Compound; Space group; Method; Result
CsEuAsS3; P2_1/c; r²SCAN+rVV10; "Bader volume averaged over Cs sites 35.5 Å3; Bader volume averaged over Eu sites 20.1 Å3; Bader volume averaged over As sites 21.3 Å3; Bader volume averaged over S sites 30.0 Å3"
LaMgAuSn; F-43m; DFT-r2SCAN; "absorption cross section per unit volume of a small sphere in water from 400 to 700 nm 19 μm²/μm³; absorption cross section per unit volume of a small sphere in water from 700 to 1350 nm 4.9 μm²/μm³"